First-principles data

FeSi-type RuSi by LDA -> volume 12.7 Å³/atom
InAlPSb (R3m) by PET-OMat-S (machine-learned potential) -> volume 28.2 Å³/atom
ordered WS0.5Se1.5 (C2/m) by LDA -> volume 19.1 Å³/atom
Bi2O2Te (I4/mmm) by PBEsol -> volume 19.9 Å³/atom
TiSn2Se6 (R-3) by PBE+D3(BJ) -> volume 24.0 Å³/atom
Y4Hf3SnO14 (R-3m) by MACE-MPA-0 (machine-learned potential) -> volume 13.2 Å³/atom
In2Ga4As3P3 (Cm) by PBEsol -> volume 23.0 Å³/atom
3R-NbS2 by PBE+D3(BJ) -> volume 18.5 Å³/atom
Ti2NbN3 (I4/mmm) by r²SCAN -> volume 10.0 Å³/atom
TeSe3 (Im-3m) by LAK -> volume 25.8 Å³/atom
Pb3CdSeSTe2 (P1) by r²SCAN -> volume 29.7 Å³/atom
Cd4SSeTe2 (R3m) by PET-OMat-S (machine-learned potential) -> volume 32.0 Å³/atom